First-principles data

We ran B2GP-PLYP-D3(BJ)//ωB97X-D3(BJ) on gaseous NiBr(NH2)⁺ (doublet, cation of: amidobromonickel) (remark: a ground state's spin is unsure) and found that its electronic spin-state splitting E_quartet − E_doublet is 0.00 eV.
We ran PBE0-D3(BJ)//ωB97X-D3(BJ) on gaseous Ta(OH)2 (name: dihydroxotantalum) (remark: a ground state's spin is unsure) and found that its electronic spin-state splitting E_quartet − E_doublet is -0.06 eV.
We ran PBE0-D3(BJ)//ωB97X-D3(BJ) on gaseous Mo(NMe2)4⁻ (doublet, anion of: tetrakis(dimethylamido)molybdenum) (remark: the ion is at best metastable) and found that its electronic spin-state splitting E_quartet − E_doublet is 0.15 eV.
We ran r2SCAN-D4//ωB97X-D3(BJ) on gaseous Ru(dmae) (name: (2-dimethylaminoethoxo)ruthenium) (remark: a ground state's spin is unsure) and found that its electronic spin-state splitting E_quartet − E_doublet is 0.15 eV.